Computed values

At the PBEsol level, Co<sub>3</sub>RuSi<sub>4</sub> (R3, rhombohedral) (+2% (0001) biaxial strain) shows a density of states within about 0.2 eV of the Fermi energy of 0.643 states/eV per atom, a spin polarization near E<sub>F</sub> of -39.61 %, a highest spin moment of any atom of 0.237 μ_B, a strain-induced change in total energy of 10.90 meV atom⁻¹ and a mean biaxial stress (tension positive) of 7.347 GPa.